We ran PBEsol on SrYCo4C4 (F222, No. 22) (-3% biaxial strain in the (001) plane) and found that its density of states within about 0.2 eV of the Fermi level is 0.712 states/eV per atom, its energy relative to the unstrained cell is 18.89 meV/atom and its mean in-plane stress, positive in tension is -8.916 GPa.

We ran PBEsol on TiSiC2 (P3m1, No. 156) and found that its volume is 11.6 Å³/atom.

We ran optB88-vdW on Heusler NbRu2Al and found that its formation energy is -0.63 eV/atom.

When CoAuGe2 (Pmn21, No. 31) is calculated with PBE, the volume is 16.0 Å³/atom.

When ordered Sb0.5P1.5Al (P3m1, No. 156) is calculated with PBEsol (remark: without LO-TO splitting), the highest zone-center phonon is 452 cm-1.

When ZrSnO4 (Pc) is calculated with PBE, the mean distance from the Sn site to its 7 nearest neighbours is 2.246 Å.

When FeZn3C4 (Immm, No. 71) (at 4 GPa) is calculated with PBEsol, the volume is 9.6 Å³/atom.

When ordered BaTe0.75Se0.25 (Pm-3m, No. 221) is calculated with MACE-MPA-0 (machine-learned potential), the formation energy is -1.85 eV/atom.

When Cd4SSeTe2 (Pm) is calculated with optB88-vdW (remark: without LO-TO splitting), the highest zone-center phonon is 245 cm-1.

We ran SCAN on ordered MnS0.5Te0.5 (R-3m, No. 166) (+2.4% uniaxial strain along [0001]) and found that its largest spin moment on one atom is 4.075 μB.

We ran LDA on NbSSe (R3m, No. 160) and found that its volume is 19.5 Å³/atom.

When ordered Hf0.25Zr0.25Ti0.5N (C2/m, No. 12) is calculated with PBEsol, the density of states within about 0.2 eV of the Fermi level is 0.383 states/eV per atom.